When a surface Ir atom (bonded to 9 Ir, and to N of the adsorbate; 0.2 Å above the adsorbate-free surface's top heavy atom; one of 3 alike) beside intact adsorbed Ta(NtBu)(NEt2)3 on adsorbate-free Ir(111) (adsorbed at an areal density of 0.63/nm²) is calculated with r2SCAN ΔSCF on r2SCAN+rVV10 geometries (remark: its lab check passed, but had no case like this), the Ir 4f7/2 binding energy (referenced to the Fermi level, calibrated to one measured line) is 60.61 eV, the Ir 4f7/2 chemical shift referenced to the substrate's own Ir 4f7/2 line is -0.20 eV, the Ir 4f7/2 CLS in the initial-state approximation, relative to the substrate peak is -0.30 eV and the final-state contribution to the Ir 4f7/2 core-level shift relative to the substrate peak is 0.10 eV.